Crystal & Space group & System & Theory & Remark & Static dielectric constant \\
\hline
BiLu$_{2}$SbO$_{6}$ & No. 146 & - & DFT-PBEsol & doubtful & 15.9 \\
rhombohedral K₄ZnSb₂ & R3̄m & -2% biaxial strain in the (10-10) plane & DFT-r2SCAN & - & 7.6 \\
Na$_{2}$FrAsS$_{4}$ & No. 121 & +2.25% biaxial strain parallel to (100) & DFT-PBEsol & - & 7.7 \\
TlLiS & No. 156 & +3.38% [0001]/[1$\bar{1}$00] shear strain & r2SCAN+D4 & - & 13.6 \\
NbScSr$_{2}$O$_{6}$ & No. 12 & +3.6% [001]/[010] shear strain & DFT-PBEsol & - & 43.4 \\
ordered Sr$_{3}$As$_{0.5}$P$_{1.5}$ & No. 8 & - & DFT-PBEsol & doubtful & 17.8 \\
ZrLi$_{2}$Na$_{2}$O$_{4}$ & No. 12 & - & DFT-r2SCAN & - & 10.9 \\
Mg2ZnCdTe4 & Pm & +2.4% biaxial strain in the (001) plane, other dimensions held & DFT-PBEsol & doubtful & 10.1 \\